DFT results

## brannerite-type magnesium metavanadate (C2/m)
HSE06 results
computed E<sub>g</sub>: 4.06 eV

## Th<sub>2</sub>COF<sub>2</sub> (P-4m2)
HSE06 results
computed E<sub>g</sub>: 2.43 eV

## GeSi<sub>2</sub>O<sub>6</sub> (C2)
HSE06 results
computed E<sub>g</sub>: 6.82 eV

## CrB-type nickel monoboride
r²SCAN+rVV10 results
computed E<sub>g</sub>: 0.00 eV
lab value: band gap = 0 eV (metallic, no gap)

## Sr<sub>2</sub>HgF<sub>6</sub> (Immm)
HSE06 results
computed E<sub>g</sub>: 5.04 eV

## cesium hexafluoronickelate(IV) (Fm-3m)
r²SCAN+U results
computed E<sub>g</sub>: 2.95 eV

## tungsten oxytribromide (P2<sub>1</sub>/c)
HSE06 results
computed E<sub>g</sub>: 1.25 eV

## zircon-type PbThV<sub>2</sub>O<sub>8</sub> (I-4m2)
HSE06 results
computed E<sub>g</sub>: 3.40 eV